(101̄0) HoAgSn surface (P6₃mc), terminated by AgSn over 2 Ho by r2SCAN => E_surf 1.38 J m⁻²